Computed values

[HSE06] double perovskite Ba2ZnMoO6: K_HSE06 = 138 GPa, shear modulus (HSE06) = 62 GPa, Young's modulus calculated with HSE06 = 162 GPa
[HSE06] orthorhombic Al2SnO4 [Ama2, No. 40]: computed Eg = 4.67 eV
[r²SCAN] Li3Ca2 [R-3m]: formation enthalpy = 0.00 eV/atom
[PBEsol] orthorhombic LiPr2Ir2 [Immm, No. 71]: bulk modulus B = 79 GPa
[r²SCAN] SrIrGa3 [Cmcm], (110) surface: adsorption energy of the undissociated H2 molecule with the r²SCAN meta-GGA = -0.09 eV
[r²SCAN] orthorhombic LaIn4 [Imma, No. 74], (121) slab: surface energy σ = 0.67 J/m2
[r2SCAN, harmonic] rhombohedral Zr2MnFe3 [R-3m, No. 166]: r2SCAN-calculated lowest optical vibrational frequency at Γ (minus sign for imaginary modes) = 158 cm-1, highest zone-centre mode frequency from r²SCAN, neglecting LO–TO splitting = 324 cm-1, lowest phonon frequency at cell-doubling wave vectors from r2SCAN (negative values denote imaginary modes) = 105 cm-1, most negative vibrational frequency with the r2SCAN meta-GGA (0 if all frequencies are real) = 0 cm-1, highest r2SCAN phonon frequency = 324 cm-1, r2SCAN phonon frequency averaged over all modes = 196 cm-1
[r2SCAN+U] orthorhombic Mo2O(PO4)2 [Pnma, No. 62]: density = 3.70 g/cm3, energy relative to competing phases = 62 meV per atom